| formula | symmetry | theory | formation enthalpy [eV atom⁻¹] |
|---|---|---|---|
| HfZrAl | P6₃/mmc | r²SCAN | -0.34 |
| Ba₂Ga₂Ge₂P | C2/m | r²SCAN | -0.63 |
| Ca2YPt7P3 | I-4m2 | r²SCAN | -1.14 |
| La₂RuPd | P4/mmm | r²SCAN | -0.49 |
| Y₃ScAg₄ | P4/mmm | r²SCAN | -0.30 |
| RuAs₃ | P-1 | r²SCAN | -0.31 |
| Rb₃Ac₂ThS₆ | C2/m | r2SCAN+rVV10 | -2.08 |
| Ta2Fe3Ru | P63/mmc | r²SCAN | -0.13 |